DFT results

Compound	Symmetry	Functional	Computed bandgap [eV]	measured
SrIn2O4	Pnma	HSE06	3.5	band gap = 3.6 eV (tunnel structure)
corundum-type Mg4O9Ta2	-	r²SCAN+rVV10	4.8	-
AgCd2GaTe4	I-42m, tetragonal	HSE06+D3	1.5	-
ruarsite (RuAsS)	P21/c	HSE06	1.6	optical gap = 1.2 eV (arsenopyrite type, 298 K, approximate, diffuse reflectance)